crystal & system & theory & remark & shortest bond length Zn-O [Å] & longest bond length Zn-O [Å] \\
\hline
amorphous InGaZnO4 with 6.9 OH per nm² & surface Zn atom (bonded to 4 O; 2.6 Å below the adsorbate-free surface's top heavy atom) beside the adsorbed product of the step O-ZrCl3* + H2O → O-ZrCl2(OH)* + HCl (earlier: ZrCl4 binds at O-H and loses Cl as HCl), coverage 0.86 per nm² & r2SCAN+rVV10 & one small patch, and a learned potential made the glass; the surface is metastable, as it has a lower form; the product may have lower forms & 1.87 & 2.02 \\